DFT results

formula & symmetry & method & calculated E$_g$^dir − E$_g$ (optimally tuned hybrid) [eV] \\
\hline
MgIn$_2$SnO$_6$ & #73 & an optimally tuned hybrid (PBE-based, with a spin-orbit correction) & 0.03 \\